Calculated properties

1. gaseous Ti(vinyl)(NMe2)3⁻, doublet, anion of: tris(dimethylamido)(vinyl)titanium: ωB97X-D3(BJ) lowest Hirshfeld spin population (N_α − N_β) of one dimethylamido ligand 0.02, maximum Hirshfeld spin population on a single dimethylamido ligand 0.03